Ir(cod)(Cp)* → Ir(cyclo[CCHCHCHCH])(cod)* + H* on Ir(100), cod: 1,5-cyclooctadiene / optB88-vdW//rev-vdW-DF2 (remark: the same calculation in rev-vdW-DF2 missed its lab check) / barrier height from the adsorbed reactant to the transition state 0.27 eV / TS energy vs. gas-phase reactant -1.45 eV
OH-terminated amorphous SiO₂ (4.1 OH nm⁻²), C atom (in C3H9OSi; bonded to 3 H and Si) of the adsorbed product of the step O-H* + SiHMe(OEt)2 → O-SiHMe(OEt)* + EtOH, areal coverage of 0.69 per square nanometer / r2SCAN ΔSCF on r2SCAN+rVV10 geometries (remark: not checked against measurements; one small patch, and a learned potential made the glass; the surface is metastable, as it has a lower form; the product may have lower forms) / core-level C 1s binding-energy shift (relative to C bonded to 3 H and Si in gaseous SiHMe(OEt)2) -0.04 eV / initial-state part of the C 1s shift (relative to C bonded to 3 H and Si in gaseous SiHMe(OEt)2) 0.56 eV / final-state (screening) part of the C 1s shift (relative to C bonded to 3 H and Si in gaseous SiHMe(OEt)2) -0.60 eV
atomic N on the Al-terminated Al3Ti(110) surface, 1.4 N atoms/nm², most stable site / rev-vdW-DF2 / largest host-lattice atomic displacement u_max 0.29 Å / host deformation energy 0.49 eV
α-Al2O3 in R-3c, Ga on Al's site next to interstitial O, in its lowest form at each charge / HSE06 hybrid DFT (remark: not checked against measurements) / charge-state transition level (0/+1) referenced to the VBM 1.35 eV / shift per unit pressure of the (+1/0) defect level measured from the valence band edge, ET − EV -12 meV/GPa / d(EC − ET)/dp, +1/0 level 63 meV/GPa
bare Cu(100), adsorbed product of the step WCl5 → WCl4* + Cl*, coverage 0.99 per nm² / r2SCAN on r2SCAN+rVV10 geometries (remark: may be in another magnetic state; the product may have lower forms) / electron work function (EWF) with adsorbate 4.82 eV
Zr (zirconium) in P6₃/mmc, vacancy-mediated In diffusion, substitutional on the Zr site, paired with V_Zr / RPBE on r2SCAN geometries (remark: the same calculation in r2SCAN missed its lab check on differences between solutes) / activation energy for diffusion including vacancy formation, thermal equilibrium vacancies 2.73 eV / diffusion activation energy at constant vacancy concentration 0.68 eV
2H-MoTe₂:W (P63/mmc, [W] = 5.4×10²⁰ cm⁻³, 4.17% of Mo sites), bulk layered structure, periodically repeated neutral impurities, r2SCAN+rVV10 lattice of the pure host, spin-orbit coupling not included / TASK on r2SCAN+rVV10 geometries (remark: the same calculation in HSE06 missed its lab check) / calculated dopant-induced band-gap change ΔEg between host-derived band edges 0.004 eV
single Cl atom inserted into amorphous Ta₄N, in one cell, at the highest saddle of the easiest endless path, with nearby atoms Ta 2.30, Ta 2.30, Ta 2.41, Ta 2.51, Ta 2.79, Ta 2.80 Å away, without zero-point energy / PBEsol on rescaled r2SCAN geometries (remark: not checked against measurements; for H in metallic glasses such barriers are mostly above the measured ones; a learned potential made the glass) / activation energy of permeability (per atom, from Cl₂ gas) 2.72 eV
adsorbed O₃ → adsorbed O₂ + adsorbed O on Ru(101̄5) bearing 2.4 Me-amd ligands per nm², 1.69 nm² cell, Me-amd: N,N'-dimethylacetamidinate / optB88-vdW//rev-vdW-DF2 (remark: the same calculation in rev-vdW-DF2 missed its lab check on clean surfaces' barriers; an adsorbed state may be short-lived; it may split as it lands; no saddle, as the path falls straight to the products; a reactant or product has no intact minimum) / energy of the highest point on the proposed reaction path with respect to the isolated adsorbed products 2.87 eV
a shorted capacitor of wurtzite Al0.67Sc0.33N (0001) between Mo(110) electrodes, 8 cation planes thick, ordered alloy with zigzag chains of the rarer cation, bcc Mo strained to fit the film, abrupt single-domain model, with Nb in place of the metal of the electrode's first plane at its top interface, polarized toward the top interface, planes counted from the interface that the polarization points away from / r2SCAN+rVV10 (remark: not checked against measurements) / avg. cation Bader charge, cation plane no. 1 2.18 e / avg. cation Bader charge, cation plane no. 2 2.23 e / avg. cation Bader charge, cation plane no. 3 2.23 e / avg. cation Bader charge, cation plane no. 4 2.22 e / avg. cation Bader charge, cation plane no. 5 2.22 e / avg. cation Bader charge, cation plane no. 6 2.22 e
O vacancy whose neighbors include 2 N in place of 2 O, near the interface of a-SiO₂ on a-InGaZnO₄, a-InGaZnO₄ side of interface 2, d = 0.7 Å / HSE06 hybrid DFT (remark: one site in one model; one charge is only metastable; its depth differs with its charge; this method missed its lab check) / E(+3/+2) − EV, with EV of amorphous InGaZnO₄ -0.05 eV / E(+1/0) − EV, with EV of amorphous InGaZnO₄ 2.73 eV / E(0/-1) − EV, with EV of amorphous InGaZnO₄ 3.76 eV / E(0/-2) − EV, with EV of amorphous InGaZnO₄ 3.19 eV
hydroxylated rutile SnO2(110), with 4.7 terminal OH and 4.7 bridging OH per nm², ordered monolayer of the silanetriol C18H40O3Si (O-H* + R-Si(OH)3 → O-Si(OH)2R* + H2O, R = octadecyl), 3.11 molecules/nm², 2 per cell / optB88-vdW on rev-vdW-DF2 geometries (remark: not checked against measurements; sensitive to the slab's thickness; the silanes aren't cross-linked) / per-molecule reaction energy ΔEr (from the uncoated surface and gaseous reactant, ΔEr < 0 favorable) -2.58 eV